compound	symmetry	system	theory	remark	result
Lu	P6_3/mmc	-	LDA	-	mean density of states in a window of roughly ±0.2 eV centred on EF 1.649 states/eV per atom; mean Fermi speed 3.016 10⁵ m/s
NaZnGe (sodium zinc germanide)	P4/nmm	lattice parameters set to NaAlGe values	optB88-vdW	-	mean density of states in a window of roughly ±0.2 eV centred on EF 0.406 states/eV per atom
L12 LaSn3	-	-	GGA-PBEsol	doubtful	mean density of states in a window of roughly ±0.2 eV centred on EF 0.584 states/eV per atom; mean Fermi speed 6.270 10⁵ m/s
TaC2 (tantalum carbide)	P6/mmm	lattice parameters set to TaB2 values	SCAN	-	mean density of states in a window of roughly ±0.2 eV centred on EF 0.451 states/eV per atom; mean Fermi speed 8.351 10⁵ m/s
Zr2HfC3 (zirconium hafnium carbide)	I4/mmm	lattice parameters set to Zr2TaC3 values	optB88-vdW	-	mean density of states in a window of roughly ±0.2 eV centred on EF 0.134 states/eV per atom
ordered W0.25Mo0.75	P4/mmm	-	revPBE	doubtful	mean density of states in a window of roughly ±0.2 eV centred on EF 0.495 states/eV per atom
W2Ge3 (tungsten germanide)	I4/mmm	-	LDA	-	mean density of states in a window of roughly ±0.2 eV centred on EF 0.503 states/eV per atom
SiC	P6_3/mmc	-	LDA	-	mean density of states in a window of roughly ±0.2 eV centred on EF 0.118 states/eV per atom; total energy per atom referenced to the zinc-blende (B3) structure 730.9 meV/atom